DFT results

## gaseous MgI, name: magnesium monoiodide
ωB97M-V//ωB97X-D3(BJ) results
remark: not checked against measurements
first vertical ionization energy: 7.38 eV
adiabatic ionization energy: 7.36 eV
vertical electron affinity (VEA): 1.57 eV
adiabatic EA: 1.82 eV
first VDE of the corresponding monoanion: 1.89 eV

## V_O-2H complex in a-GaZnO with Ga:Zn = 1:2, averaged over sites
DD-PBE0 + transition-state theory with r2SCAN prefactors results
remark: a learned potential made the glass; not checked against measurements
log10 rate constant (s⁻¹) for the lowest-barrier conversion of two metal-bound H into one metal-bound H and a hydroxyl, q = 0, T = 100 °C: -7.2
log10 rate constant (s⁻¹) for the lowest-barrier conversion of two metal-bound H into one metal-bound H and a hydroxyl, q = 0, T = 250 °C: -1.5
log10 rate constant (s⁻¹) for the lowest-barrier conversion of two metal-bound H into one metal-bound H and a hydroxyl, q = 0, T = 400 °C: 1.8

## low-density amorphous structure of InGaZnO4 at 5.24 grams per cubic centimetre, Ga atom (neighbours O at 1.85, 1.86, 1.86 and 1.94 Å; nearest metal Ga at 3.03 Å; 6.12 Å from the defect) at an O vacancy holding one H (charge 0; as H on metal; the missing O was bonded to 2 Ga and 1 Zn; nearest metals Ga at 1.7 Å, Ga at 1.8 Å, Zn at 3.1 Å, Zn at 3.4 Å and In at 3.8 Å)
LAK on r2SCAN geometries results
remark: a learned potential made the glass; this form is never the stable one in HSE06
s-projected atomic spin population (PAW sphere): 0.002 electrons
p-electron spin moment of the atom within its PAW sphere: 0.003 electrons
local d spin magnetization in the PAW sphere: 0.001 electrons

## rutile SnO2 (P42/mnm), Mg on Sn's site, charge -2, atom: O with 2 Sn at 1.99 to 2.01 Å and 1 Mg at 2.09 Å, 2.1 Å from the defect
HSE06 ΔSCF on r2SCAN geometries results
remark: such values missed their lab check
O 1s core-level shift (CLS) referenced to the ideal bulk crystal: -1.54 eV

## C2H4 on an AlN(0001) slab with NH2 on three out of four top Al atoms and NH3 on the others, coverage 1.00 × 10¹⁴ cm⁻², molecular state
r2SCAN+rVV10 results
remark: the slab has an unscreened polarization field
Bader charge on the adsorbate (net, positive for electron loss): 0.01 e
vacuum energy level shift on adsorption: -0.03 eV

## F on O's site in amorphous In-Ga-Zn oxide (In:Ga:Zn = 1:3:6), at an O site originally bonded to Ga at 1.87 Å, Ga at 1.92 Å, Zn at 2.02 Å, In at 2.42 Å, Fermi level at the conduction band minimum, against ½F2 and ½O2
HSE results
remark: a learned potential made the glass; not checked against measurements; one site in one model; may include the glass's own relaxation; the ion has left its site, so it's more like an interstitial near a neutral vacancy
ΔEf (charge -1): 0.63 eV

## bixbyite indium oxide (No. 206), pair made of a substitutional Si impurity at the In site and an O-site vacancy, charge +3, on the In site with 6 O at 2.13 to 2.23 Å, atom: O with 1 Si at 1.66 Å and 3 In at 2.38 to 2.43 Å, 1.7 Å from the defect
r²SCAN results
net Bader charge on O in the ground state: -1.50 e
Bader charge difference Δq of O (defective minus pristine crystal): -0.21 e

## B in place of one Rh atom 3.7 Å below the Rh(100) surface, B relaxes off the site
rev-vdW-DF2 results
vertical offset of B above the highest atoms of the clean substrate: -3.73 Å
deviation of the boron atom from the regular lattice position: 1.22 Å
shortest B–Rh distance: 2.05 Å
net Bader charge of B: 0.29 e
maximum host-atom displacement Δr_max: 0.06 Å